Simulation summary

alpha-quartz silicon dioxide, complex of the O vacancy and Mg replacing Si (V_O–Mg_Si), charge +1, spin 1/2, about C1 symmetry, nucleus: O with 1 Si at 1.57 Å and 1 Mg at 1.80 Å, 2.82 Å from the atom with the most spin by DD-PBE0 on HSE06 geometries (remark: HSE06, which gave the structure, may spread the hole too far) -> isotropic ¹⁷O hyperfine coupling a -8.92 MHz, axial ¹⁷O hyperfine coupling b (A∥ = a + 2b) -3.45 MHz, quadrupole coupling eQVzz/h of ¹⁷O -2.65 MHz, net spin on the atom (in its Voronoi cell) 0.018 electrons
monoclinic HfO2 (P21/c), interstitial Co, charge +2, spin 1/2, about Ci symmetry, nucleus: O with 4 Hf at 2.16 to 2.27 Å, 2.61 Å from the atom with the most spin, mean of 2 alike by DD-PBE0 on HSE06 geometries -> isotropic ¹⁷O hyperfine coupling a -16.0 MHz, axial ¹⁷O hyperfine coupling b (A∥ = a + 2b) -4.40 MHz, quadrupole coupling eQVzz/h of ¹⁷O 1.20 MHz, net spin on the atom (in its Voronoi cell) 0.025 electrons
alpha-aluminium oxide (R-3c, #167), complex of the H interstitial and C replacing Al (H_i–C_Al), charge +1, spin 1/2, about C1 symmetry, nucleus: O with 1 C at 1.40 Å and 1 Al at 1.99 Å, 1.4 Å from the atom with the most spin by r2SCAN on HSE06 geometries (remark: this charge is never the stable one; in a test radical the isotropic part was over 25% off the all-electron value) -> isotropic ¹⁷O hyperfine coupling a -25.2 MHz, axial ¹⁷O hyperfine coupling b (A∥ = a + 2b) -12.7 MHz
InGaZnO4 (IGZO) (P2/m, #10), complex of a native O interstitial and Hf replacing In (O_i–Hf_In), Ga and Zn ordered in rows, charge +2, spin 1/2, on the In site with 6 O at a mean 2.19 Å, about Cs symmetry, nucleus: O with 1 O at 1.32 Å and 2 In at 2.26 to 2.27 Å, part of the defect, 1.32 Å from the atom with the most spin by r2SCAN on HSE06 geometries (remark: in a test radical the isotropic part was over 25% off the all-electron value) -> isotropic ¹⁷O hyperfine coupling a -50.6 MHz, axial ¹⁷O hyperfine coupling b (A∥ = a + 2b) -66.8 MHz